Calculated properties

(001)-oriented polar orthorhombic Hf₀.₅Zr₀.₅O₂ (space group Pca2_1) between short-circuited (110)-oriented tungsten electrodes, 8 cation layers thick, ordered alloy, bcc W strained to match the film, abrupt interfaces, single domain, polarization relative to cubic fluorite, 1/2 extra O per outermost cation at the top interface, P pointing toward that interface; LDA on r2SCAN+rVV10 geometries (remark: not checked against measurements); top-interface n-type SBH change from its stoichiometric value: -0.43 eV
(111)-oriented polar orthorhombic Hf₀.₅Zr₀.₅O₂ (space group Pca2_1) between short-circuited (0001)-oriented ruthenium electrodes, 6-cation-layer ordered-alloy film, hcp Ru coherently strained to it, single domain, abrupt interfaces, cubic fluorite as the polarization reference, 1/2 H added at the top contact per cation of the outermost layer, polarized downward; RPBE on r2SCAN+rVV10 geometries (remark: not checked against measurements); top-interface n-type SBH change from its stoichiometric value: 0.06 eV
a shorted capacitor of polar (Pca21) Hf0.5Zr0.5O2 (001) between Ti-ended TiN(111) electrodes, 8 cation planes thick, ordered alloy, rock-salt TiN strained to fit the film, abrupt single-domain model, polarization counted from cubic fluorite, with 1 O added for each outermost cation at its top interface, polarized toward the top interface; PBEsol on r2SCAN+rVV10 geometries (remark: not checked against measurements; a band edge is near the Fermi level in r2SCAN+rVV10, so carriers may spill into the film; the reference film became distorted at an interface); top-interface n-type SBH change from its stoichiometric value: -0.20 eV
(001)-oriented polar orthorhombic Hf₀.₅Zr₀.₅O₂ (space group Pca2_1) between short-circuited (110)-oriented molybdenum electrodes, 8 cation planes thick, ordered alloy, bcc Mo strained to fit the film, abrupt single-domain model, polarization counted from cubic fluorite, with 1/6 O removed for each outermost cation at its top interface, polarized toward the top interface; RPBE on r2SCAN+rVV10 geometries (remark: not checked against measurements); top-interface n-type SBH change from its stoichiometric value: 0.09 eV
short-circuited TiN(111)/wz-Al₀.₆₇Sc₀.₃₃N(0001)/TiN(111) heterostructure with each electrode terminated by its Ti plane, 8 cation planes thick, ordered alloy with zigzag chains of the rarer cation, rock-salt TiN strained to fit the film, abrupt single-domain model, with 1/3 N removed for each outermost cation at its top interface, polarized toward the top interface; r2SCAN+rVV10 (remark: not checked against measurements; the electrode is strained by up to 5.6%); top-interface n-type SBH change from its stoichiometric value: -1.18 eV